Mg1 O1, Tc incorporated on the Mg sublattice (Tc_Mg), net spin 1 μB at charge 0 and 0 μB at charge -1 / r2SCAN meta-GGA (remark: such values missed their lab check) / E(q = 0, R_eq of q = -1) − E(q = 0, R_eq of q = 0): 1.14 eV / S_HR in charge state 0, from the geometry of charge state -1: 15 / effective mode energy in charge state 0, one-dimensional 0/-1 configuration coordinate: 72 meV / E(q = -1, R_eq of q = 0) − E(q = -1, R_eq of q = -1): 1.17 eV / S_HR in charge state -1, from the geometry of charge state 0: 15 / effective mode energy in charge state -1, one-dimensional 0/-1 configuration coordinate: 71 meV
sinoite (Si2N2O), N on the O site (N_O), net spin 1 μB at charge 0 and 0 μB at charge -1 / HSE06 hybrid DFT (remark: such values missed their lab check) / E(q = 0, R_eq of q = -1) − E(q = 0, R_eq of q = 0): 1.06 eV / S_HR in charge state 0, from the geometry of charge state -1: 17 / effective mode energy in charge state 0, one-dimensional 0/-1 configuration coordinate: 55 meV / E(q = -1, R_eq of q = 0) − E(q = -1, R_eq of q = -1): 1.11 eV / S_HR in charge state -1, from the geometry of charge state 0: 18 / effective mode energy in charge state -1, one-dimensional 0/-1 configuration coordinate: 54 meV
zinc-blende GaAs [F-43m], Sb on Ga's site, net spin 1 μB at charge +1 and 0 μB at charge 0 / r2SCAN meta-GGA (remark: such values missed their lab check) / E(q = +1, R_eq of q = 0) − E(q = +1, R_eq of q = +1): 0.13 eV / S_HR in charge state +1, from the geometry of charge state 0: 11 / effective mode energy in charge state +1, one-dimensional +1/0 configuration coordinate: 11 meV / E(q = 0, R_eq of q = +1) − E(q = 0, R_eq of q = 0): 0.11 eV / S_HR in charge state 0, from the geometry of charge state +1: 9.1 / effective mode energy in charge state 0, one-dimensional +1/0 configuration coordinate: 11 meV
β-Ga2O3 [C2/m, No. 12], complex formed by Li incorporated on the Ga sublattice and an O vacancy defect (Li_Ga–Vac_O), on the Ga site with 4 O neighbours at a mean 1.84 Å and the O site with 3 Ga neighbours at a mean 1.91 Å, net spin 2 μB at charge +2 and 1 μB at charge +1 / HSE06 hybrid DFT (remark: from an extrapolated curve; such values missed their lab check) / E(q = +2, R_eq of q = +1) − E(q = +2, R_eq of q = +2): 1.15 eV / S_HR in charge state +2, from the geometry of charge state +1: 29